Computed values

HSE06-D3(BJ)//r2SCAN+rVV10 run on H-covered Si0.5Ge0.5(100) surface (2×1, 1 H on each dimer atom), etch step F2(g) → F (on a further Si) + F (on the site's own Si), with the surface's Ge-Si (the named bond) parted (the first reaction of F2 near the Si-Ge back bond of (*Ge)2(*GeH)SiH), at a site with one Ge that starts bonded to Si at 2.39, Si at 2.40, Si at 2.44 and Ge at 2.45 Å, 1.22 nm² cell (remark: not checked against measurements; one random arrangement of the alloy) finished: ΔE (separated reactants → product) = -5.66 eV
RPBE//r2SCAN+rVV10 run on initially bare (-111) surface of monoclinic HfO2 with sulfur replacing 1.5 oxygen atoms per square nanometer, reaction O(surface) + H2S(g) → S(surface) + H2O(g), 1.31 nm² surface cell (remark: not checked against measurements) finished: integral reaction energy at this coverage, averaged from zero coverage = -0.20 eV, interval-averaged reaction energy (coverage from 0.8/nm² to the current coverage) = -0.14 eV
r2SCAN + SOC run on CaNi2Si (P63/mmc) (remark: not checked against measurements) finished: SF, summed over both spins = 30.0 Å⁻², Fermi velocity averaged over the Fermi surface = 6.28 ×10⁵ m/s, N(EF) = 0.539 states/(eV atom)
BEEF-vdW on rescaled rev-vdW-DF2 geometries run on C in place of one Co atom in the top plane of the Co/Si-terminated CoSi2(110) surface (remark: the same calculation in rev-vdW-DF2 missed its lab check on pure metals) finished: E_sub (C vs. CH4(g) − 2 H2(g), Co vs. FM solid Co) = 3.18 eV, segregation energy E_seg with respect to the same type of site at a depth of 3.8 Å (negative if this site is favoured) = -1.08 eV
r2SCAN+rVV10 run on MeSO3H adsorbed on TiN(111), with a full layer of O in the places of the next N, coverage 1.08 per nm², intact (remark: an idealized termination; at best metastable, as a reacted form is lower in r2SCAN+rVV10; a bond of the surface opens) finished: total Bader charge summed over the adsorbate atoms, net of nuclear charge = 0.09 e, change in work function on adsorption (ΔΦ) = -1.15 eV
r2SCAN run on B-ditantalum pentoxide, Mg_Ta center (remark: this charge state isn't settled) finished: closest magnesium–oxygen distance, charge state -3 = 1.96 Å, Δr(Mg) from the lattice site, q = -3 = 0.07 Å
scalar-relativistic r2SCAN run on two-atom system of uncharged He and As in free space, lab energies for He on stationary As, classical scattering off the repulsive wall of the lowest electronic state found (remark: not checked against measurements) finished: −(1/N)(dE/dx)_n at E = 105 eV = 13.9 eV Å², −(1/N)(dE/dx)_n at E = 316 eV = 20.1 eV Å², −(1/N)(dE/dx)_n at E = 1053 eV = 25.0 eV Å², −(1/N)(dE/dx)_n at E = 3160 eV = 27.1 eV Å²
r2SCAN-D4//rev-vdW-DF2 run on solid Zr(C12H22N2Si2)2, molecular crystal, space group C2/c, 2 formula units per primitive cell (remark: the same calculation in rev-vdW-DF2 missed its lab check on differences between like compounds) finished: electronic sublimation energy (no vibrational corrections) = 153.8 kJ mol⁻¹, sublimation enthalpy at 298 K, estimated as the static lattice energy magnitude minus 2RT = 148.9 kJ mol⁻¹, D4 dispersion contribution to the static sublimation energy = 104.5 kJ mol⁻¹
HSE06 on r2SCAN geometries run on amorphous InGaZnO4 (cooled at 270 K/ps), O atom (bonded to 3 In and 1 Zn; 3.74 Å from the defect) at interstitial H (charge -1; as a hydroxyl; nearest metals In at 2.7 Å, In at 2.8 Å, Ga at 3.2 Å, In at 3.5 Å and Zn at 3.5 Å) (remark: such values missed their lab check; a learned potential made the glass; it may ionize in a larger cell; metals trap two of the electrons, and in HSE06 such forms are almost never as stable as charge +1) finished: ¹⁷O quadrupole coupling C_Q (eQV_zz/h) = 3.37 MHz
r2SCAN+rVV10 run on a single H adatom on Ni(111) (remark: this method missed its lab check on barriers) finished: lowest hopping diffusion barrier = 0.152 eV
scalar-relativistic MP2 run on an isolated pair of neutral Ga and W atoms, lowest electronic state found, classical scattering by the repulsive part of the potential, by centre-of-mass energy (remark: not checked against measurements; less sure, as one determinant describes the pair poorly) finished: momentum-transport cross section for collisions at 100 eV = 4.46 Å²
transition-state theory on r2SCAN-D4//PBE0-D3(BJ) run on gas-phase reaction Si(NCO)4 + NH3 → Si(NCO)3(NH2) + HNCO (remark: not checked against measurements; the barrier from the reactants' complex may be much higher) finished: log10 of the effective first-order rate constant in s⁻¹ for 100 Pa of coreactant at 200 °C = -9.3, log10 of the effective first-order rate constant in s⁻¹ for 100 Pa of coreactant at 300 °C = -7.3, log10 of the effective first-order rate constant in s⁻¹ for 100 Pa of coreactant at 400 °C = -6.0
scalar-relativistic LDA run on two-atom system of uncharged O and Co in free space, b = 0 trajectory on the lowest electronic state found, as a function of relative translational energy (remark: not checked against measurements) finished: minimum internuclear distance at a collision energy of 1000 eV = 0.3785 Å, minimum internuclear distance at a collision energy of 3000 eV = 0.236 Å
DD-r2SCAN run on diamond cubic elemental silicon (Fd-3m), Zn_i center, most favourable atomic arrangement for each defect charge finished: diagonal component of the isotropic elastic dipole tensor, P11 = P22 = P33 (charge state 0, positive for lattice expansion) = 5.9 eV
rev-vdW-DF2 run on orthorhombic tungsten(VI) fluoride (remark: has imaginary modes) finished: highest phonon wavenumber, LO-TO splitting not included = 736 cm⁻¹, phonon zero-point energy = 0.057 eV/atom, vibrational contribution to the molar entropy at 298 K, per mole of formula units = 208.7 J/(mol K)
r2SCAN ΔSCF run on ordered Hf0.5Zr0.5O2 (Pc), (Al_Zr + Si_Hf) complex, polar orthorhombic phase, Hf and Zr in alternate (001) planes, charge -1, atom: O with 1 Si at 1.77 Å, 1 Zr at 2.10 Å and 1 Hf at 2.26 Å, 1.8 Å from the defect (remark: such values missed their lab check) finished: O 1s XPS chemical shift vs. the equivalent site in the defect-free crystal = -0.57 eV, O 1s core-level binding energy shift relative to the average over O sites in the perfect crystal = -0.36 eV, initial-state O 1s binding-energy shift with respect to the corresponding site in the pristine crystal = -0.74 eV, final-state contribution to the O 1s core-level shift relative to the same site in the perfect crystal = 0.17 eV